rhombohedral Ga₁₂Sc₇Y₉La₃SbO₄₈ (space group R3, rhombohedral) / TASK / calculated difference between the minimum direct gap and the fundamental gap with the TASK functional 0.07 eV
trigonal HfGe₂N₄ (space group P3̄m1, trigonal) / TASK / calculated difference between the minimum direct gap and the fundamental gap with the TASK functional 0.12 eV
trigonal SnAlAsO₆ (space group P312, trigonal) / TASK / calculated difference between the minimum direct gap and the fundamental gap with the TASK functional 0.05 eV
BeSi2CN2 (space group I-4m2) / TASK / calculated difference between the minimum direct gap and the fundamental gap with the TASK functional 0.50 eV
Pt2GeS6 (space group P-31m) / TASK / calculated difference between the minimum direct gap and the fundamental gap with the TASK functional 0.07 eV
BaAu2O4 (space group I41/a) / TASK / calculated difference between the minimum direct gap and the fundamental gap with the TASK functional 0.05 eV
PtGeS (space group Pca21) / TASK / calculated difference between the minimum direct gap and the fundamental gap with the TASK functional 0.57 eV
tetragonal In₃LiAs₂Se₂ (space group P4̄m2, tetragonal) / TASK / calculated difference between the minimum direct gap and the fundamental gap with the TASK functional 0.00 eV